DFT results

Ge₃F₈ (#14), self-localized electron by r2SCAN+rVV10 -> self-trapping energy 1.62 eV, trap level below the conduction band edge 4.03 eV, structural distortion energy ΔE_dist 2.41 eV, hopping barrier 0.88 eV
KNdS2 (R-3m), self-trapped electron by r2SCAN+rVV10 (remark: no self-trapped carrier was found) -> self-trapping energy 0.00 eV
Zn2VN3 (Cmc21), self-trapped electron by r2SCAN (remark: no self-trapped carrier was found) -> self-trapping energy 0.00 eV
BaW₂TeO₉ (#4), self-localized electron by r2SCAN -> self-trapping energy 0.67 eV, trap level below the conduction band edge 1.51 eV, structural distortion energy ΔE_dist 0.84 eV, hopping barrier 0.26 eV
Sr₂RhTaO₆ (#87), self-localized electron by r2SCAN -> self-trapping energy 0.18 eV, trap level below the conduction band edge 0.96 eV, structural distortion energy ΔE_dist 0.78 eV
MgMoTeO6 (P21212), self-trapped electron by r2SCAN+rVV10 -> self-trapping energy 0.62 eV, trap level below the conduction band edge 1.65 eV, structural distortion energy ΔE_dist 1.03 eV, hopping barrier 0.32 eV
SrSnV2O8 (C2/c), self-trapped electron by r2SCAN -> self-trapping energy 0.58 eV, trap level below the conduction band edge 1.56 eV, structural distortion energy ΔE_dist 0.98 eV, hopping barrier 0.29 eV
Ga₇AlP₈ (#216), self-trapped hole (STH) by r2SCAN (remark: no self-trapped carrier was found) -> self-trapping energy 0.00 eV
ZrSnS3 (Pnma), self-trapped hole by r2SCAN+rVV10 (remark: no self-trapped carrier was found) -> self-trapping energy 0.00 eV
AgInSeS (#9), self-trapped hole (STH) by r2SCAN+rVV10 (remark: no self-trapped carrier was found) -> self-trapping energy 0.00 eV
CdGa₄Sb₄Se (#160), self-trapped hole (STH) by r2SCAN+rVV10 (remark: no self-trapped carrier was found) -> self-trapping energy 0.00 eV
rock salt KH, self-localized electron by r2SCAN (remark: no self-trapped carrier was found) -> self-trapping energy 0.00 eV